compound & method & remark & ε$_∞$ & static relative permittivity \\
\hline
amorphous hafnium silicon titanium oxide (Si/(Hf+Si+Ti) = 0.27, Ti/(Hf+Si+Ti) = 0.06) & r²SCAN+rVV10 & a learned potential made the glass & 3.72 & 13.9 \\